Calculated properties

| compound | space group | system | theory | Δz above the unrelaxed step-edge atoms [Å] | lateral position relative to the bulk-terminated step edge (lower-terrace side positive) [Å] | shortest Au-Cu interatomic distance [Å] |
|---|---|---|---|---|---|---|
| Cu | Fm-3m | solute Au on the (111) surface, unreconstructed, with the A step (close-packed, with a square microfacet), on the vicinal (557) surface with terraces 12.4 Å wide, one Au per 7.6 Å of step, with Au attached to the step as an adatom | PBEsol | 0.00 | 2.15 | 2.54 |